formula; symmetry; method; remark; result
HfO8Sr6; Fm-3m, no. 225; HSE06, of the electrons alone, at long wavelengths; -; "refractive index 1.790; birefringence 0.000"
AuMg3; P6_3cm, no. 185; DFT (r2SCAN); -; "density 5.67 g/cm³; energy above competing phases -37 meV/atom; cohesive energy 2.57 eV/atom; states at Fermi level 0.28 per eV per atom"
P2Se6Sr2; P2_1/c, no. 14; a search for surface states (r2SCAN+rVV10); may differ on a face or cut of like energy; "theoretical reach of empty surface states into the gap 0.05 eV; theoretical reach of filled surface states into the gap 0.09 eV; theoretical part of the gap that surface states fill 0.14 eV"
Ge4La2Zr3; P2_1/c, no. 14; DFT (r2SCAN); -; bulk modulus 96 GPa